r2SCAN predicts that hydrogen on the oxygen site in SnLa3O2 (I4/mmm, tetragonal) (1 out of 10) has a lattice parameter along the a axis of 4.842 Å, a c-axis length of 12.15 Å, an average distance from the dopant site to its 5 nearest neighbors of 2.519 Å and a change in average atomic volume of -0.083 %.

r2SCAN predicts that calcium on the antimony site in Cu3SbSe4 (I-42m, tetragonal) (1 out of 4) has a lattice parameter along the a axis of 5.660 Å, a c-axis length of 11.38 Å, an average distance from the dopant site to its 4 nearest neighbors of 2.781 Å and a change in average atomic volume of 0.645 %.

r2SCAN gives selenium on the antimony site in ZnSiSb2 (I-42d, tetragonal) (1 out of 32) a lattice parameter along the a axis of 6.053 Å, a c-axis length of 11.96 Å, an average distance from the dopant site to its 4 nearest neighbors of 2.561 Å and a change in average atomic volume of -0.255 %.

r2SCAN gives vanadium on the titanium site (6-fold site) in PdTi5Sb2 (C2/c, monoclinic) (1 out of 20) a lattice parameter along the a axis of 11.65 Å, a cell length b of 10.43 Å, a c-axis length of 5.191 Å, an average distance from the dopant site to its 6 nearest neighbors of 2.651 Å and a change in average atomic volume of -0.728 %.

r2SCAN+D3(BJ) predicts that antimony on the tellurium site (site 1 of 3) in ordered W0.5Mo0.5S1.25Te0.75 (Pm, monoclinic) (1 out of 6) has a lattice parameter along the a axis of 5.715 Å, a cell length b of 3.299 Å, a c-axis length of 13.02 Å, an average distance from the dopant site to its 3 nearest neighbors of 2.773 Å and a change in average atomic volume of -0.306 %.

r2SCAN gives gold on the palladium site (site 1 of 4) in SnPd9Hf2 (P4/mmm, tetragonal) (1 out of 18) a lattice parameter along the a axis of 4.005 Å, a c-axis length of 11.96 Å, an average distance from the dopant site to its 12 nearest neighbors of 2.859 Å and a change in average atomic volume of 0.800 %.

PBEsol gives Zr2CoZn (P4/mmm) a lattice parameter along the a axis of 3.215 Å and a c-axis length of 6.470 Å.

r2SCAN gives TiRu4Ge3 (I4/mmm) a lattice parameter along the a axis of 4.262 Å, a c-axis length of 12.06 Å, a mass per unit volume of 10.15 g/cm^3, a ⟨dNN⟩ of 2.590 Å and a shortest interatomic distance of 2.578 Å.